Simulation summary

- K2O (P42/mnm): MN15-L (remark: doubtful) harmonic mean of the directional hole effective masses 4.307 m_e
- Pb5HgS6 (C2/m), -0.8% biaxial strain in the (001) plane: GGA-PBEsol (remark: doubtful) harmonic mean of the directional hole effective masses 0.325 m_e
- ordered Mg0.8Zn0.2S (R3m, rhombohedral), ε_[11-20] = -1.5%, uniaxial: AK13 harmonic mean of the directional hole effective masses 0.868 m_e
- CaCu2S2 (P-3m1): v2-sregTM harmonic mean of the directional hole effective masses 0.480 m_e
- Sr2Ca2Mg2P2BiSb (Cm, monoclinic): GGA-PBEsol harmonic mean of the directional hole effective masses 0.352 m_e
- Bi2Te3 (C2, monoclinic): TASK harmonic mean of the directional hole effective masses 0.412 m_e; vs experiment: Bi2Te3 (R-3m): hole mass 0.21 m_e (300 K)
- YAgSe2 (C2/m, monoclinic), constrained to the YAgS2 lattice: DFT-LDA harmonic mean of the directional hole effective masses 0.308 m_e
- C8H10N2 (P21/c, monoclinic): r2SCAN+D3(BJ) harmonic mean of the directional hole effective masses 1.645 m_e